Calculated properties

Sc3Au2Al3Zn [Cm]; BLYP; electronic DOS in a window of about ±0.4 eV centered on the Fermi energy: 0.597 states/eV per atom
N₆Sc₃TaTi₂ [#12], Nb_{Ti}, site fraction 1/6; DFT (r2SCAN); electronic DOS in a window of about ±0.4 eV centered on the Fermi energy: 0.325 states/eV per atom